Computed values

According to rev-vdW-DF2//r²SCAN+rVV10, the reaction Al* + F* + Hhfac(g) → Al(hfac)* + HF(g) at the added Al atom (originally bonded to 5 F) on α-AlF3 (01-12) surface with one additional AlF3 unit on it (surface area of 1.92 nm² per cell) (remark: not checked against measurements; a state may be metastable) has a ligand uptake energy (negative = exothermic) of -0.42 eV.

According to RPBE//r²SCAN+rVV10, the reaction ZrBr* + F* + SiBr4(g) → ZrBr2* + SiFBr3(g) at a top Zr atom (originally bonded to already come out onto the surface, 6.4 Å from its site, and has 6 F) on fluorinated monoclinic ZrO2(-111), with 18.0 F per nm² (in a rebuilt form of the surface, 1.33 nm² cell) (remark: not checked against measurements; a state may be metastable; the surface has many rebuilt forms, and lower ones may exist; the surface is metastable, as it has a lower form) has a ligand uptake energy (negative = exothermic) of -0.08 eV.

According to RPBE//r²SCAN+rVV10, the reaction La(NH3)* + NH3(g) → La(NH3)2* at a top La atom (originally bonded to 8 Cl) on LaCl3(10-10) slab (surface area of 1.96 nm² per cell) (remark: not checked against measurements; a state may be metastable) has a ligand uptake energy (negative = exothermic) of -0.19 eV.

According to ωB97M-V//r²SCAN+rVV10, the reaction Hf(HCOO)2* + Cl* + HCOOH(g) → Hf(HCOO)3* + HCl(g) at a top Hf atom (originally bonded to 4 O and 3 Cl) on chlorinated monoclinic HfO2(-111), with 9.2 Cl per nm² (1.31 nm² cell) (remark: not checked against measurements; includes the strain of a crowded layer; may include a rearrangement of the surface) has a ligand uptake energy (negative = exothermic) of -0.30 eV.

According to r²SCAN+rVV10, the reaction In* + iPrOH(g) → In(OiPr)* + H* (on O) at a top In atom (originally bonded to 5 O) on pristine bixbyite In2O3(111) surface (surface area of 1.78 nm² per cell) (remark: not checked against measurements; a state may be metastable) has a ligand uptake energy (negative = exothermic) of -0.84 eV.

At the r²SCAN+rVV10 level, the reaction GaCl2* + F* + SiCl4(g) → GaCl3* + SiFCl3(g) at a top Ga atom (originally bonded to 5 F) on GaF3(01-12) surface at its five-coordinated site (surface area of 2.01 nm² per cell) (remark: not checked against measurements; a state may be metastable) shows a ligand uptake energy (negative = exothermic) of 0.20 eV.

At the RPBE//r²SCAN+rVV10 level, the reaction Hf(acac)3* + F* + Sn(acac)2(g) → Hf(acac)4* + SnF(acac)(g) at a top Hf atom (originally bonded to 6 F) on HfF4(100) slab (surface area of 1.52 nm² per cell) (remark: not checked against measurements; a state may be metastable; crowded by its periodic images) shows a ligand uptake energy (negative = exothermic) of 1.38 eV.

According to r²SCAN+rVV10, the reaction AlI* + F* + SiI4(g) → AlI2* + SiFI3(g) at a top Al atom (originally bonded to 3 O and 3 F) on fluorinated α-Al2O3(0001), θ(F) = 15.3 nm⁻² (surface area of 1.37 nm² per cell) (remark: not checked against measurements) has a ligand uptake energy (negative = exothermic) of 1.42 eV.

At the HSE06-D3(BJ)//r²SCAN+rVV10 level, the reaction Sc(NMe2)* + F* + HNMe2(g) → Sc(NMe2)2* + HF(g) at a top Sc atom (originally bonded to 5 F) on ScF3(100) surface at its five-coordinated site (surface area of 1.62 nm² per cell) (remark: not checked against measurements; a state may be metastable) shows a ligand uptake energy (negative = exothermic) of 1.55 eV.

At the r²SCAN+rVV10 level, the reaction Si* + F* + Al(CH3)3(g) → Si(CH3)* + AlF(CH3)2(g) at a top Si atom (originally bonded to 3 O and 1 F) on amorphous SiO2 with 4.1 F per nm² (1.45 nm² cell) (remark: not checked against measurements; one patch of a glass that a learned potential made) shows a ligand uptake energy (negative = exothermic) of -0.69 eV.

According to r²SCAN+rVV10, the reaction Hf* + F* + CH4(g) → Hf(CH3)* + HF(g) at a top Hf atom (originally bonded to 6 F) on amorphous HfF4 (surface area of 1.39 nm² per cell) (remark: not checked against measurements; one site of one small amorphous model) has a ligand uptake energy (negative = exothermic) of 2.37 eV.

According to rev-vdW-DF2//r²SCAN+rVV10, the reaction SnCl* + F* + SiCl4(g) → SnCl2* + SiFCl3(g) at a top Sn atom (originally bonded to 6 F) on SnF4(001) slab (surface area of 1.65 nm² per cell) (remark: not checked against measurements; a state may be metastable) has a ligand uptake energy (negative = exothermic) of -0.16 eV.

At the ωB97M-V//r²SCAN+rVV10 level, the reaction LaCl* + F* + SiCl4(g) → LaCl2* + SiFCl3(g) at a top La atom (originally bonded to 9 F) on LaF3(0001) slab (surface area of 1.33 nm² per cell) (remark: not checked against measurements) shows a ligand uptake energy (negative = exothermic) of -0.69 eV.

According to ωB97M-V//r²SCAN+rVV10, the reaction Mg* + PMe3(g) → Mg(PMe3)* at a top Mg atom (originally bonded to 5 F) on MgF2(110) slab (surface area of 1.58 nm² per cell) (remark: not checked against measurements) has a ligand uptake energy (negative = exothermic) of -1.36 eV.

According to r²SCAN+rVV10, the reaction Ga* + HCOOH(g) → Ga(HCOO)* + H* (on O) at a top Ga atom (originally bonded to 3 O) on bare β-Ga2O3(010) (1.37 nm² cell) (remark: not checked against measurements; the surface is metastable, as it has a lower form) has a ligand uptake energy (negative = exothermic) of -3.54 eV.

At the RPBE//r²SCAN+rVV10 level, the reaction La* + CH3OH(g) → La(OCH3)* + H* (on O) at a top La atom (originally bonded to 6 O) on bare hexagonal La2O3(0001) (1.20 nm² cell) (remark: not checked against measurements) shows a ligand uptake energy (negative = exothermic) of -0.30 eV.